Simulation summary

| Formula | Space group | Case | Method | Remark | Result |
|---|---|---|---|---|---|
| LiRhS2 | P-3m1 | - | DFT-PBEsol | - | elastic constant C13 42.54 GPa; elastic constant C33 88.12 GPa; elastic constant C44 32.68 GPa; Poisson's ratio (Voigt–Reuss–Hill average) 0.272; longitudinal wave velocity of the polycrystalline aggregate 5.287 km/s; aggregate shear-wave velocity VS 2.958 km/s |
| In3Ga2Al3As8 | Cm | neutral Al vacancy (site 3 of 3), 48-atom cell, from the pure elements | DFT-PBEsol | doubtful: it relaxed to a cell whose proportions differ from the given one's by over 8% | formation energy 2.8 eV |
| SrZn2As2 | - | slab cut parallel to the (100) plane, with a thickness of about 8 Å, orientation given in the ordered crystal's own axes | DFT-HSE06 | - | calculated band-gap energy 0.4 eV |
| PdPtNi3GeSi3 | Pm | - | vdW-DF2 | - | DOS within ~0.4 eV of EF 0.415 states/eV per atom |
| FrMnSb | P4/nmm | silicon on the antimony site (SiSb), sublattice concentration 1/8 | r2SCAN+rVV10 | - | substitution energy E_sub 1.9 eV |
| Pt5Ge2 | C2/c | - | DFT-PBEsol | - | K0 194 GPa |
| NaCoF3 | Cmcm | O substituting for F (site 1 of 2), 1 in 18 | r2SCAN+rVV10 | doubtful | substitution energy E_sub 1.9 eV |
| CaF2-type PtAl2 | - | tungsten on the platinum site (WPt), sublattice concentration 1/8 | DFT-HSE06 | - | substitution energy E_sub 5.6 eV |
| Pt2NiAl3 | R3m | - | PET-OMat-S (machine-learned potential) | - | K0 132 GPa |
| Zn5NiSe8 | F-43m | - | DFT-r2SCAN | - | ΔHf -0.3 eV atom⁻¹ |
| Ta4AlC3 MAX phase | - | sodium on the tantalum site (NaTa) (3-fold site), dopant: Na, 12.5% | WC | - | DOS within ~0.4 eV of EF 0.300 states/eV per atom |
| (001)-oriented SrSnF6 surface | Fm-3m | film thickness 4.4 Å | DFT-PBEsol | - | electron affinity χ 3.2 eV |